{"compound": "hydroxylated alpha-phase Al2O3 (0001) with 15.3 × 10¹⁴ bridging OH groups per cm²", "system": "C atom (in C12H29N3Ta; bonded to 3 H and C; one of 7 alike) of the adsorbed product of the step O-H* + Ta(NtBu)(NEt2)3 → O-Ta(NtBu)(NEt2)2* + HNEt2, at a coverage of 0.73/nm²", "method": "PBEsol ΔSCF on r2SCAN+rVV10 geometries", "remark": "not checked against measurements; the product may have lower forms", "core-level C 1s binding-energy shift (relative to C bonded to 3 H and C in gaseous Ta(NtBu)(NEt2)3, C-C 1.53 Å) [eV]": -1.00}
{"compound": "amorphous indium gallium oxide with an atomic In:Ga ratio of 1:5", "system": "Ga atom (neighbours O at 1.82, 1.91, 1.91, 1.95 and 1.96 Å; nearest metal Ga at 2.87 Å), defect-free, melt-quenched sample 5", "method": "HSE06 ΔSCF on r2SCAN geometries", "remark": "not checked against measurements; a learned potential made the glass", "Ga 2p core-level binding energy shift relative to the Ga average in the defect-free film [eV]": -0.41}
{"compound": "cyclo[C(CHCHO)CHCHCHCH]_ads → cyclo[C(CHCO)CHCHCHCH]_ads + H_ads at the rhodium (100) surface", "method": "harmonic transition-state theory on r2SCAN+rVV10//rev-vdW-DF2", "remark": "the same calculation in rev-vdW-DF2 missed its lab check on barriers", "log10 k_fwd (s⁻¹) at 200 °C": 8.6, "log10 k_fwd (s⁻¹) at 300 °C": 9.4, "log10 k_fwd (s⁻¹) at 400 °C": 10.0, "log10 of the site-normalized backward rate constant in s⁻¹ at unit coverages, 300 °C": 6.9, "log10 of the reaction probability per incident gas molecule at 300 °C": 0.0}
{"compound": "Si(100)(2×1) with H–Si–Si–H dimers after taking up 5.1 × 10¹⁴ HCl/cm²", "system": "recoil ejection of H from the surface, outward normal impulse on the hydrogen atom, bound to 1 surface silicon atom and recessed 1.55 Å from the highest atom, 1.18 nm² simulation cell at 0 K", "method": "r2SCAN molecular dynamics", "remark": "this method missed its lab check on differences between elements' cohesive energies; from the kinematics of one elastic head-on hit from behind, so not a sputtering threshold", "minimum He ion energy needed to transfer the threshold recoil energy [eV]": 6.25, "minimum Ne ion energy needed to transfer the threshold recoil energy [eV]": 22.2, "minimum Ar ion energy needed to transfer the threshold recoil energy [eV]": 41.8, "minimum Kr ion energy needed to transfer the threshold recoil energy [eV]": 85.5, "minimum Xe ion energy needed to transfer the threshold recoil energy [eV]": 133, "threshold electron energy for knock-on ejection [keV]": 1.84}
{"compound": "normal Si-Si bond with an extra F atom near the interface of SiO2 on the (001) face of Si0.5Ge0.5 strained to Si", "system": "z = 1.6 Å into Si0.5Ge0.5, with z = 0 at interface 1", "method": "HISS", "remark": "one site in one model; not checked against measurements", "energy of reaction for passivation, with the atomic chemical potential fixed by F2 molecules and E_F at the centre of the Si0.5Ge0.5 band gap (negative if energy is released) [eV]": -3.15, "passivation energy ΔE_pass with HF as precursor and 1/2 H2 as by-product (negative = exothermic), E_F at midgap of Si0.5Ge0.5 [eV]": -0.11}
{"compound": "inward diffusion of S at the Al-terminated Al3Ta(110) surface", "system": "1.4 S atoms/nm², from its most stable site on the surface to that 2.15 to 5 Å deep", "method": "rev-vdW-DF2 + harmonic transition-state theory", "remark": "not checked against measurements; the saddle leads to a state with a displaced host atom", "log₁₀ k (T = 200 °C, k in s⁻¹)": -51.3, "log₁₀ k (T = 300 °C, k in s⁻¹)": -40.2, "log₁₀ k (T = 400 °C, k in s⁻¹)": -32.3}
{"compound": "amorphous gallium zinc oxide with an atomic Ga:Zn ratio of 1:1", "system": "Ga atom (bonded to 4 O; 3.37 Å from the defect) at an O vacancy (charge +2; the missing O was bonded to 2 Ga and 1 Zn; nearest metals Ga at 2.0 Å, Ga at 2.1 Å, Zn at 2.5 Å, Ga at 3.3 Å and Ga at 3.4 Å)", "method": "DFT-r2SCAN", "remark": "such values missed their lab check; a learned potential made the glass; the sign means little, as η is near 1", "⁷¹Ga QCC (C_Q) [MHz]": 11.9, "EFG asymmetry parameter η": 0.97}
{"compound": "the gas-phase dissociative ionization e⁻ + SeMe(NHtBu) → Se(NHtBu) + CH3⁺ + 2 e⁻", "method": "CCSD(T)//ωB97X-D3(BJ)", "remark": "not checked against measurements", "0 K thermochemical limit for the reaction [eV]": 12.10}
{"compound": "monoclinic HfO2", "space_group": "P21/c", "system": "S on O's site next to interstitial F, in its lowest form at each charge", "method": "DFT-HSE06", "remark": "not checked against measurements", "relaxation volume (charge state -1, electron reservoir at the VBM) [Å³]": 8.2, "relaxation volume for q = -1, E_F at the CBM [Å³]": 8.2, "sensitivity of the defect formation energy to biaxial tensile strain in the (001) plane, charge state -1, electron chemical potential at the VBM [meV/%]": -240, "strain sensitivity of the charged-state formation energy at the VBM, q = -1, uniaxial tensile stress along [100], signed per unit tensile strain [meV/%]": -53}
{"compound": "[As(C4H3O6)(OH)]− in water", "system": "trigonal pyramidal, singlet, ligand bound by 1 alcohol O and 1 carboxyl O, protonated at alcohol O; ligand, in any protonation state: L-tartrate", "method": "ωB97M-V/SMD//B3LYP-D4 with no outer waters", "As–O(ligand alcohol) Wiberg bond index": 0.77, "As–ligand Wiberg bond order (carboxyl O donor)": 0.62, "WBI(As–OH)": 0.89}
{"compound": "amorphous indium gallium zinc oxide with an atomic ratio of In:Ga:Zn = 2:1:3", "system": "O atom (bonded to 1 In, 1 Ga and 2 Zn; 2.90 Å from the defect) at an O vacancy holding one H (charge -1; as H on metal; the missing O was bonded to 3 In and 1 Zn; nearest metals In at 2.0 Å, Zn at 2.4 Å, In at 2.4 Å, In at 2.5 Å and Zn at 2.9 Å)", "method": "DFT-r2SCAN", "remark": "such values missed their lab check; a learned potential made the glass; metals trap two of the electrons, and in HSE06 such forms are almost never as stable as charge +1; includes a lasting rearrangement of the glass", "C_Q(¹⁷O) [MHz]": -1.97, "EFG asymmetry parameter η": 0.53}
{"compound": "bulk GaAs (F-43m) in which Ca substitutes for 6.25% of the Ga (N_Ca = 1.4×10²¹ cm⁻³)", "system": "periodically repeated neutral dopants, lattice constants fixed at the undoped r2SCAN values, no SOC", "method": "DFT-r2SCAN", "remark": "not checked against measurements", "hole–dopant scattering potential (rms matrix element × cell volume) for states 0.78 Å⁻¹ apart and 0.29 eV from the band edge [eV Å³]": 78}
{"compound": "GaN", "system": "beryllium–iron defect pair (Be_i–Fe_Ga), charge +2, spin 5/2, about Cs symmetry, nucleus: Be with 3 N at 1.66 to 1.67 Å and 6 Ga at 2.26 to 2.61 Å, part of the defect, 3.75 Å from the atom with the most spin", "method": "DFT-HSE06", "smallest in absolute value of the three ⁹Be principal hyperfine couplings [MHz]": -0.82, "intermediate-magnitude principal ⁹Be hyperfine value [MHz]": -0.85, "⁹Be hyperfine tensor principal value of greatest absolute size [MHz]": -1.63}
{"compound": "cubic Y2O3", "space_group": "Ia-3", "system": "nitrogen–hafnium defect pair (N_O–Hf_Y), charge +1, spin 1/2, on the Y site with 6 O at a mean 2.28 Å, about C1 symmetry, nucleus: Hf with 5 O at 2.10 to 2.18 Å and 1 N at 2.14 Å, part of the defect, 2.14 Å from the atom with the most spin", "method": "PBEsol on HSE06 geometries", "site spin magnetisation (Voronoi-cell integration) [electrons]": -0.015}
{"compound": "amorphous indium gallium zinc oxide with an atomic ratio of In:Ga:Zn = 3:1:1", "system": "In atom (bonded to 5 O; 3.92 Å from the defect) at interstitial H (charge +1; as a hydroxyl; nearest metals Zn at 2.4 Å, In at 2.6 Å, In at 2.7 Å, In at 2.8 Å and In at 3.4 Å)", "method": "DFT-r2SCAN", "remark": "not checked against measurements; a learned potential made the glass; without the cell's charged background, about 0.2 eV higher per unit of positive charge; with the core hole its sign may differ", "initial-state In 1s core-level shift (CLS) from the mean In binding energy in the defect-free film [eV]": -0.01, "change in the atom's initial-state In 1s binding energy on introducing the defect [eV]": -0.05}
{"compound": "(100)-oriented MnO with a clean surface", "system": "reaction Mn* + WF6(g) → [1 W in Mn's place, with 4 F adsorbed]* + MnF2(g) at a top Mn atom (originally bonded to 5 O), 1.35 nm² supercell", "method": "HSE06-D3(BJ)//r2SCAN+rVV10", "remark": "not checked against measurements; the new atom lies far from the old one's site", "ΔE of the conversion reaction [eV]": -1.26}